Formula & Symmetry & Functional & Remark & Formation energy from the elements [eV atom⁻¹] \\
\hline
MgRuGa & Pmmm & SevenNet-l3i5 (machine-learned potential) & - & -0.25 \\
Sc2N & P63mc, No. 186 & r²SCAN+D3(BJ)-ATM & - & -1.46 \\
TaSb2N3 & P4/mmm, No. 123 & PBEsol & doubtful & 0.58 \\
Sn2Pb2MgSe5 & Imm2, No. 44 & r2SCAN & - & -0.69 \\
NiLa2Te & R-3m, No. 166 & PET-OMat-S (machine-learned potential) & - & -0.86 \\
Rh2Al3 & P-3m1, No. 164 & AM05 & - & -0.76 \\
Ti2VSiC4 & P3m1, No. 156 & r²SCAN+rVV10 & - & -0.21 \\
ZnSrP & C2/m, No. 12 & r²SCAN+SOC & - & -0.89 \\